Computed values

Task: estimate the r2SCAN on r2SCAN+rVV10 geometries result for a surface Hf atom (bonded to 6 O, and to Cl of the adsorbate; 3.3 Å below the adsorbate-free surface's top heavy atom; one of 2 alike) beside intact adsorbed ZrCl4 on a-HfO₂ (6.7 OH/nm²) (coverage 0.84 × 10¹⁴ cm⁻²) (remark: one small patch, and a learned potential made the glass; a bond of the surface opens).
Answer: Bader effective charge of hafnium in the ground state 2.60 e, Q_Bader of Hf (final state, incl. core-hole charge) 2.74 e and initial-state ΔBE(Hf 4f7/2) range across like atoms (max − min) 0.13 eV

Q: What does r2SCAN on r2SCAN+rVV10 geometries give for a Hf atom (in C6H18HfN3; bonded to 3 N, and to 3 O of the surface) of the adsorbed product of the step Hf(NMe2)4 → Hf(NMe2)3* + NMe2* on clean rutile TiO₂(110) (coverage 0.87 × 10¹⁴ cm⁻²) (remark: the product may have lower forms)?
A: The Bader effective charge of hafnium in the ground state is 2.48 e, the Q_Bader of Hf (final state, incl. core-hole charge) is 2.52 e and the change in adsorbate Bader electron population from the ground state to the core-hole state (overestimates electron transfer) is 0.37.